DFT results

compound  system  theory  remark  result
bare Ru(0001)  reaction HfCp(OMe)3 → Hf(C5H5)(OMe)2* + OMe* (HfCp(OMe)3 = (cyclopentadienyl)trimethoxohafnium) at a full inhibitor layer of bis(dimethylamino)dimethylsilane (bound by SiMe2(NMe2)2 → SiC6H17N2* + ½ H2; 1.9 per nm²), 1.57 nm² cell, gas at 10 Pa  transition-state theory on r²SCAN+rVV10  not checked against measurements; the inhibitors move aside, over an unknown barrier; with estimated vibrations  log10(A / s⁻¹) for the reaction from the adsorbed state at 250 °C 9.1; log10 of the forward rate constant from the adsorbed state (s⁻¹) at 250 °C -14.1
a-Al2O3 with a surface OH coverage of 7.2 per nm²  reaction [C5H7O2]* + MoOCl4 → Cl* + [C5H7O2]MoOCl3* at a full inhibitor layer of acetylacetone (enol) (bound by Hacac + OH* → C5H7O2* + H2O; 3.6 per nm²), supercell area 1.11 nm², p_gas = 10 Pa  transition-state theory on r²SCAN+rVV10  not checked against measurements; a higher saddle may lie on the way; an unconfirmed saddle; one patch of a glass that a learned potential made; the adsorbed precursor is ionized, so this holds only at about one per cell; the slab has a lower form; with estimated vibrations  log10(A / s⁻¹) for the reaction from the adsorbed state at 400 °C 12.3; log10 of the forward rate constant from the adsorbed state (s⁻¹) at 400 °C -10.8
amorphous Si3N4 surface with 4.3 NH2 nm⁻² and 4.3 NH nm⁻²  reaction Ru(tmm)(CO)3 → Ru(tmm)(CO)2* + CO (Ru(tmm)(CO)3 = tricarbonyl(trimethylenemethane)ruthenium) at a full inhibitor layer of 1,2,4-triazole (bound by triazole + NH2* → C2H2N3* + NH3; 3.4 per nm²), less one molecule per cell,, supercell area 1.16 nm², p_gas = 10 Pa  transition-state theory on r²SCAN+rVV10  not checked against measurements; its edge-sharing tetrahedra may be unusually reactive; one patch of a glass that a learned potential made; the slab has a lower form; with estimated vibrations  log10(A / s⁻¹) for the reaction from the adsorbed state at 250 °C 13.5; log10 of the forward rate constant from the adsorbed state (s⁻¹) at 250 °C -6.0
bare W(110)  reaction [CH3S]* + Hf(NMe2)4 → NMe2* + [CH3S]Hf(NMe2)3 (Hf(NMe2)4 = tetrakis(dimethylamido)hafnium) at a full inhibitor layer of methanethiol (bound by MeSH → CH3S* + ½ H2; 8.1 per nm²), 1.48 nm² cell, gas at 10 Pa  transition-state theory on r²SCAN+rVV10  not checked against measurements; from a constrained structure, not a true saddle; with estimated vibrations  log10(A / s⁻¹) for the reaction from the adsorbed state at 250 °C 8.5; log10 of the forward rate constant from the adsorbed state (s⁻¹) at 250 °C -43.3
Cu(111) (clean surface)  reaction Ru(EtCp)2 → Ru(EtCp)* + EtCp* (Ru(EtCp)2 = bis(ethylcyclopentadienyl)ruthenium) at a full inhibitor layer of trichloro(propyl)silane (bound by Si(nPr)Cl3 → SiC3H7Cl2* + Cl*; 2.0 per nm²), less one molecule per cell,, supercell area 1.48 nm², p_gas = 10 Pa  transition-state theory on r²SCAN+rVV10  not checked against measurements; an unconfirmed saddle; the inhibitors move aside, over an unknown barrier; with estimated vibrations  log10(A / s⁻¹) for the reaction from the adsorbed state at 250 °C 13.9; log10 of the forward rate constant from the adsorbed state (s⁻¹) at 250 °C 3.6
a-TiO2 with a surface OH coverage of 4.1 per nm²  reaction [C2H3O2]* + TiCl4 → Cl* + [C2H3O2]TiCl3* at a full inhibitor layer of acetic acid (bound by AcOH + OH* → C2H3O2* + H2O; 4.1 per nm²), less one molecule per cell,, supercell area 1.46 nm², p_gas = 10 Pa  transition-state theory on r²SCAN+rVV10  not checked against measurements; one patch of a glass that a learned potential made; with estimated vibrations  log10(A / s⁻¹) for the reaction from the adsorbed state at 250 °C 13.1; log10 of the forward rate constant from the adsorbed state (s⁻¹) at 250 °C 2.1
clean (100)-oriented TiN surface  reaction Ru(EtCp)2 → C14H17Ru* + H* (by C-H scission, on the surface's metal atoms; Ru(EtCp)2 = bis(ethylcyclopentadienyl)ruthenium) at a full inhibitor layer of butyltrihydroxysilane (bound by Si(nBu)(OH)3 → SiC4H11O3* + ½ H2; 5.6 per nm²), supercell area 1.78 nm², p_gas = 10 Pa  transition-state theory on r²SCAN+rVV10  not checked against measurements; a surface atom is drawn up, over an unknown barrier; from a constrained structure, not a true saddle; its electronic state is in doubt; with estimated vibrations  log10(A / s⁻¹) for the reaction from the adsorbed state at 250 °C 13.5; log10 of the forward rate constant from the adsorbed state (s⁻¹) at 250 °C -71.0
bare Mo(110)  reaction Mo(CO)6 → Mo(CO)5* + CO* at a full inhibitor layer of C6H6 (bound by C6H6 → C6H5* + ½ H2; 2.6 per nm²), 1.54 nm² cell, gas at 10 Pa  transition-state theory on r²SCAN+rVV10  not checked against measurements; from a constrained structure, not a true saddle; the inhibitors move aside, over an unknown barrier; the rate leaves out the wait in a deeper state, so may be far too fast; the top may be a constrained point on the way into the layer; with estimated vibrations  log10(A / s⁻¹) for the reaction from the adsorbed state at 250 °C 10.8; log10 of the forward rate constant from the adsorbed state (s⁻¹) at 250 °C 3.6